Calculated properties

GdLuO3 (Pnma) by an estimate of Ce³⁺'s light (r2SCAN+U ΔSCF and a learned potential's force constants) => estimated Stokes shift of the Ce³⁺ emission 0.37 eV, est. emission FWHM per band (Ce³⁺ doublet, 300 K) 240 meV
trigonal Fe<sub>2</sub>Si (P-3m1), (11-20) slab, slab: large by RPBE => RPBE adsorption energy of H -0.61 eV, RPBE adsorption energy of Cl -1.20 eV, RPBE adsorption energy of H relative to that of Cl 0.58 eV